Simulation summary

Crystal	Symmetry	System	Functional	Formation energy E_f [eV]
TaRhP (tantalum rhodium phosphide)	P31m	neutral P-site vacancy (3-fold site), 27-atom cell, from the pure elements	PBEsol	3.93